First-principles data

Within DFT-r2SCAN, TaLaO4(010) (P2/c, No. 13) (5.7 Å film) is found to have an average nearest-neighbor distance ⟨dNN⟩ of 1.962 Å, a slab thickness between the outermost nuclei of 4.585 Å and a closest atom–atom distance of 1.827 Å.
NiCoFe(100) (C2/m, No. 12) (11.9 Å film) was studied in DFT (LDA), where its average nearest-neighbor distance ⟨dNN⟩ equals 2.384 Å, its slab thickness between the outermost nuclei equals 9.909 Å and its closest atom–atom distance equals 2.358 Å.
CrCuS2(11-20) (R3m, No. 160) (5.2 Å film) was studied in DFT-PBEsol, where its average nearest-neighbor distance ⟨dNN⟩ equals 2.232 Å, its slab thickness between the outermost nuclei equals 3.686 Å and its closest atom–atom distance equals 2.175 Å.
Within DFT-PBE, Hg2MgS2Se(11-20) (P3m1, No. 156) (6.4 Å film) is found to have an average nearest-neighbor distance ⟨dNN⟩ of 2.494 Å, a slab thickness between the outermost nuclei of 4.535 Å and a closest atom–atom distance of 2.397 Å.
Within DFT-PBEsol, ZrHf2C3(10-10) (P-3m1, No. 164) (11.3 Å film) is found to have an average nearest-neighbor distance ⟨dNN⟩ of 2.208 Å, a slab thickness between the outermost nuclei of 9.995 Å and a closest atom–atom distance of 2.117 Å.
Within DFT-PBE, Hf2P2S(10-11) (P-3m1, No. 164) (12.4 Å film) is found to have an average nearest-neighbor distance ⟨dNN⟩ of 2.466 Å, a slab thickness between the outermost nuclei of 11.55 Å and a closest atom–atom distance of 2.200 Å.
Within DFT-PBEsol, CoReP(010) (Pnma, No. 62) (3.8 Å film) is found to have an average nearest-neighbor distance ⟨dNN⟩ of 2.213 Å, a slab thickness between the outermost nuclei of 2.454 Å and a closest atom–atom distance of 2.117 Å.
Within PBE+D3(BJ), a nanosheet of Sb4SSeTe4 (Cm, No. 8) (2 layers) is found to have an average nearest-neighbor distance ⟨dNN⟩ of 2.896 Å, a thickness d from the bottommost to the topmost atom of 17.07 Å and an average layer spacing d_avg of 9.764 Å.
Within PBE+D3(BJ), a nanosheet of SnSSe (P6_3mc, No. 186) (2 layers) is found to have an average nearest-neighbor distance ⟨dNN⟩ of 2.639 Å, a thickness d from the bottommost to the topmost atom of 8.981 Å and an average layer spacing d_avg of 5.904 Å.
Within DFT-r2SCAN, Hg2MgSTe2(11-20) (P3m1, No. 156) (4.5 Å film) is found to have an average nearest-neighbor distance ⟨dNN⟩ of 2.579 Å, a slab thickness between the outermost nuclei of 2.998 Å and a closest atom–atom distance of 2.384 Å.
Within DFT-PBEsol, ZrHfSe4(100) (I-4m2, No. 119) (10.5 Å film) is found to have an average nearest-neighbor distance ⟨dNN⟩ of 2.543 Å, a slab thickness between the outermost nuclei of 8.776 Å and a closest atom–atom distance of 2.473 Å.
Within PBE+D3(BJ), a nanosheet of BiSb3Te6 (Cm, No. 8) (2 layers) is found to have an average nearest-neighbor distance ⟨dNN⟩ of 3.027 Å, a thickness d from the bottommost to the topmost atom of 17.53 Å and an average layer spacing d_avg of 10.08 Å.
The (100) surface of TiPdSi2 (Pmn21) (5.9 Å film) was studied in DFT-PBEsol, where its average nearest-neighbor distance ⟨dNN⟩ equals 2.487 Å, its slab thickness between the outermost nuclei equals 4.145 Å and its closest atom–atom distance equals 2.434 Å.
Within DFT-PBEsol, PdCs2F6(110) (Fm-3m, No. 225) (9.5 Å film) is found to have an average nearest-neighbor distance ⟨dNN⟩ of 2.174 Å, a slab thickness between the outermost nuclei of 8.822 Å and a closest atom–atom distance of 1.912 Å.
Within PBE+D3(BJ), a sheet of WMoSe3Te (C2/m) (1 layer) is found to have an average nearest-neighbor distance ⟨dNN⟩ of 2.565 Å, a thickness d from the bottommost to the topmost atom of 3.576 Å, a cell parameter a of 3.338 Å and a b-axis length of 5.775 Å.
B2NP(11-20) (P3m1, No. 156) (7.2 Å film) was studied in DFT-PBEsol, where its average nearest-neighbor distance ⟨dNN⟩ equals 1.622 Å, its slab thickness between the outermost nuclei equals 6.519 Å and its closest atom–atom distance equals 1.441 Å.
NbHfCN(11-20) (R3m, No. 160) (4.7 Å film) was studied in DFT (LDA), where its average nearest-neighbor distance ⟨dNN⟩ equals 2.139 Å, its slab thickness between the outermost nuclei equals 3.204 Å and its closest atom–atom distance equals 2.096 Å.
Within DFT-PBEsol, the (010) surface of CuSe2 (Pnnm) (15.3 Å film) is found to have an average nearest-neighbor distance ⟨dNN⟩ of 2.408 Å, a slab thickness between the outermost nuclei of 13.71 Å and a closest atom–atom distance of 2.345 Å.
A (110) slab of Ni (about 9 Å thick, with Pt for the outermost Ni) was studied in DFT-PBE, where its average nearest-neighbor distance ⟨dNN⟩ equals 2.477 Å, its thickness d from the bottommost to the topmost atom equals 7.752 Å and its nearest-neighbour distance from a substitution site to the rest of the slab equals 2.557 Å.
The (11-20) surface of TiMoN (P3m1) (6.0 Å film) was studied in DFT-PBEsol, where its average nearest-neighbor distance ⟨dNN⟩ equals 1.993 Å, its slab thickness between the outermost nuclei equals 4.428 Å and its closest atom–atom distance equals 1.929 Å.
Within DFT-PBE, the (11-20) surface of AlGaN2 (P3m1) (9.5 Å film) is found to have an average nearest-neighbor distance ⟨dNN⟩ of 1.875 Å, a slab thickness between the outermost nuclei of 8.056 Å and a closest atom–atom distance of 1.802 Å.
A nanosheet of In6Te2Se3S (Cm, No. 8) (1 layer) was studied in r2SCAN+D3(BJ), where its average nearest-neighbor distance ⟨dNN⟩ equals 2.650 Å, its thickness d from the bottommost to the topmost atom equals 5.818 Å, its cell parameter a equals 4.097 Å and its b-axis length equals 21.16 Å.
Ga5W2(100) (P4/mbm, No. 127) (13.6 Å film) was studied in DFT-PBEsol, where its average nearest-neighbor distance ⟨dNN⟩ equals 2.623 Å, its slab thickness between the outermost nuclei equals 12.78 Å and its closest atom–atom distance equals 2.501 Å.
Within DFT-PBE, In6PSb5(10-10) (P-3m1, No. 164) (3.7 Å film) is found to have an average nearest-neighbor distance ⟨dNN⟩ of 2.946 Å, a slab thickness between the outermost nuclei of 4.841 Å and a closest atom–atom distance of 2.699 Å.
ZrGeTe(100) (P4/nmm, No. 129) (7.8 Å film) was studied in DFT-PBEsol, where its average nearest-neighbor distance ⟨dNN⟩ equals 2.785 Å, its slab thickness between the outermost nuclei equals 6.207 Å and its closest atom–atom distance equals 2.631 Å.
The (100) surface of InGaN2 (Pmn21) (10.0 Å film) was studied in DFT-PBEsol, where its average nearest-neighbor distance ⟨dNN⟩ equals 1.957 Å, its slab thickness between the outermost nuclei equals 8.748 Å and its closest atom–atom distance equals 1.836 Å.
A nanosheet of MnGeCl6 (R3, No. 146) (2 layers) was studied in rev-vdW-DF2, where its average nearest-neighbor distance ⟨dNN⟩ equals 2.353 Å, its thickness d from the bottommost to the topmost atom equals 8.508 Å and its average layer spacing d_avg equals 5.785 Å.
BiNaF6(001) (Fm-3m, No. 225) (4.3 Å film) was studied in DFT-r2SCAN, where its average nearest-neighbor distance ⟨dNN⟩ equals 2.036 Å and its slab thickness between the outermost nuclei equals 3.963 Å.
Within DFT-PBE, marcasite-type RuAs2(100) (8.2 Å film) is found to have an average nearest-neighbor distance ⟨dNN⟩ of 2.416 Å, a slab thickness between the outermost nuclei of 7.392 Å and a closest atom–atom distance of 2.380 Å.
TiHf2C3(10-10) (P-3m1, No. 164) (5.5 Å film) was studied in DFT-PBEsol, where its average nearest-neighbor distance ⟨dNN⟩ equals 2.075 Å, its slab thickness between the outermost nuclei equals 4.190 Å and its closest atom–atom distance equals 1.991 Å.
Within DFT-PBEsol, CuSr2O3(010) (Immm, No. 71) (3.9 Å film) is found to have an average nearest-neighbor distance ⟨dNN⟩ of 2.059 Å, a slab thickness between the outermost nuclei of 2.737 Å and a closest atom–atom distance of 1.861 Å.
ZnSrNF(100) (P4/nmm, No. 129) (5.5 Å film) was studied in DFT-PBEsol, where its average nearest-neighbor distance ⟨dNN⟩ equals 2.149 Å, its slab thickness between the outermost nuclei equals 4.175 Å and its closest atom–atom distance equals 1.871 Å.